When substitutional H on an O site (H_O) in low-density amorphous InGaZnO4 (5.53 g/cm³) (charge 0, H coordinated by Zn at 1.80 Å and In at 1.87 Å, nearest-neighbour O of H at 2.79 Å) is calculated with r2SCAN (remark: a learned potential made the glass), the QTAIM charge of H is -0.46 e.